Pb2GeS4 [C2/c] was studied in r2SCAN+rVV10, where its density equals 5.27 g/cm³ and its cohesive energy equals 3.72 eV/atom.